r2SCAN+rVV10 predicts that Tl2Ag2PuSe4 in #12 has a VB1–VB2 splitting in the spin channel of the VBM of 0.00 eV.